FeW2B2 in P4/mbm | SevenNet-0 (machine-learned potential) | formation energy per atom: -0.47 eV per atom